Sn2HfGe3Si2O16 in Pmm2 was studied in DFT (PBE) (remark: doubtful: it includes the strain energy of another functional's geometry), where its E_mix (ref. SnGe2SiO8 and SnHf2SiO8, both Imm2) equals 15.28 meV atom⁻¹.